Calculations on a sheet of SbNbC2 (+2.4% uniaxial strain in its plane, at right angles to a shortest lattice vector, other dimensions held) with PBE+SOC (remark: doubtful) yield an electron affinity of 5.0 eV.
With HSE06@PBE, we obtain for a 2D form of ordered Mg0.5Cd0.5Cl2 (+1% uniaxial strain in its plane, at right angles to a shortest lattice vector) an electron affinity of 3.1 eV.
With MS2, we obtain for a 2D form of VSe2 an electron affinity of 5.3 eV.
With HSE06@PBE, we obtain for a 2D form of As2Se3 (on the lattice of Sb2Se3) an electron affinity of 5.0 eV.
Calculations on a sheet of In3GaS4 with PBE (remark: doubtful) yield an electron affinity of 4.7 eV.
Calculations on a 2D form of ordered GaSe0.5S0.5 with PBE (remark: doubtful) yield an electron affinity of 4.1 eV.
Calculations on a sheet of BP with WC yield an electron affinity of 4.3 eV.
With optB88-vdW, we obtain for a 2D form of SnPtSe4 (+2% biaxial strain in its plane) an electron affinity of 5.0 eV.